Mg2ZrPt3 (P-3m1), Cd substituting for Mg (site 3 of 3), 1 in 12 | DFT (PBEsol) | density of electronic states g(E) within roughly 0.4 eV on either side of the Fermi level 0.490 states/eV per atom
InPS2Se2 (C2) | DFT (PBEsol) | lowest optical-branch frequency at the BZ center (negative for an imaginary mode) 49.63 1/cm
LaAgAl4Ge2 (R-3m) | PET-OMat-S (machine-learned potential) (remark: without LO-TO splitting) | highest phonon wavenumber at q = 0 (without LO–TO splitting) 267 1/cm
Ca3HfSn2N6 (C2/m) | r2SCAN meta-GGA | theoretical density 6.535 g cm⁻³ | average nearest-neighbor distance ⟨d_NN⟩ 2.298 angstrom | lattice constant a 5.714 angstrom | b-axis lattice constant 9.895 angstrom | lattice constant c 5.891 angstrom | lattice parameter β (conventional cell) 108.9 deg
Fe5Co3PtNi (P4mm) | DFT (PBEsol) | density of electronic states g(E) within roughly 0.2 eV on either side of the Fermi level 0.947 states/eV per atom | spin polarization around the Fermi energy -65.47 % | VRH shear modulus G 78.33 GPa | Hill-averaged Young's modulus 209.9 GPa | stiffness matrix element C11 298.2 GPa | stiffness matrix element C12 143.8 GPa
BaZrAs2O8 (C2/m), point defect Y_{Ba}, 1 of 4 replaced | r2SCAN+D3(BJ)-ATM (remark: doubtful: it includes the strain energy of another functional's geometry) | substitution energy 1.8 eV
Pt2Ag3 (I4/mmm), (101) surface plane, slab thickness = 8.3 Å | v2-sregTM | work function Φ 4.7 eV
SrMg2Sn2 (Cmme), Ge substituting for Sn (4-fold site), 1 in 12 | PET-OMAD-S (machine-learned potential) | substitution energy 0.2 eV
L1₂-ordered Pt3Ag | r2SCAN meta-GGA | density of electronic states g(E) within roughly 0.4 eV on either side of the Fermi level 0.816 states/eV per atom
ordered CdTe0.375Se0.5S0.125 (P3m1) | r2SCAN meta-GGA | harmonic mean of the directional hole effective masses 0.270 m_0 | ΔH_mix relative to Cd2SeS (P3m1) and Cd2TeSe (P3m1) 2.251 meV per atom
PtNiAl2, (110) surface slab, ~8 Å thick | r2SCAN meta-GGA | work function Φ 4.9 eV
In3AlN3P (P3m1), point defect Pb_{In} (next to 4 N), 1 of 12 replaced | r2SCAN meta-GGA | lattice constant a 3.569 angstrom | lattice constant c 12.07 angstrom | ⟨d_NN⟩ (dopant site, 4-fold coordination) 2.320 angstrom | ΔV/V (per-atom volumes) 1.575 %